Simulation summary

Compound; Symmetry; System; Method; Result
InGaPSb; R3m; -; PET-OMAD-S (machine-learned potential); lowest optical-branch frequency at the BZ center (negative for an imaginary mode) 30.64 1/cm
trigonal Mg2Cd4Se3Te3; P3m1; at the lattice parameters of Mg2Zn4Se3Te3; r²SCAN; harmonic mean of the directional hole effective masses 0.352 m0
monoclinic ordered Sn0.25Ge0.75Se; Pm; -; rev-vdW-DF2; harmonic mean of the directional hole effective masses 0.414 m0
Li2TaNbO6; R3; +0.8% uniaxial strain along [0001]; PBEsol; harmonic mean of the directional hole effective masses 1.826 m0
orthorhombic K2PbO3 (potassium metaplumbate); Cmcm; -; PBE; calculated smallest direct gap 1.195 eV
GdRu2Ge2; I4/mmm; +1% biaxial strain in the (001) plane; LDA+SOC; "density of states N(E) averaged over approximately E_F ± 0.2 eV 0.713 states/eV per atom; maximum spin magnetic moment on a single atom 6.829 μ_B"
trigonal ordered Cd0.5Zn0.5O; P3m1; +1.5% equibiaxial strain in (10-10); revPBE+D3; volume 14.9 A^3/atom
tetragonal CoPtNi2; P4mm; -; rSCAN; magnetic moment per atom 0.93 μB per atom
NaLaTi2O6; Amm2; -2.4% biaxial strain in the (010) plane; PBEsol; "lattice parameter along the a axis 7.606 Å; cell length b 5.548 Å; lattice constant c 5.315 Å; density ρ 5.237 g/cm3; average nearest-neighbour interatomic distance 2.046 Å; minimum distance from Na to its nearest neighbors 2.652 Å"
monoclinic ordered Zr0.5Ti0.5I4; P2; -; LDA; calculated energy gap 0.87 eV
ordered MoSSe0.5Te0.5; -; two-dimensional crystal; PBE; "lattice parameter along the a axis 3.309 Å; cell length b 5.715 Å; average nearest-neighbour interatomic distance 2.493 Å; thickness between the outermost atoms 3.445 Å"
monoclinic V9Mn3B8; P2/m; -; PBE; "lattice parameter along the a axis 5.614 Å; cell length b 3.017 Å; lattice constant c 11.22 Å; lattice parameter β (conventional cell) 90.00 deg"